Simulation summary

compound & space group & theory & largest local moment [μB] & magnetization [T] & spin polarization ratio at the Fermi energy (absolute value) [%] & energetic preference for ferromagnetism over the lowest-lying alternative ordering [meV per magnetic atom] \\
\hline
Ge1 Ti1 Y1 & P4/nmm, tetragonal & r²SCAN+rVV10 & 0.74 & 0.09 & 34 & 39 \\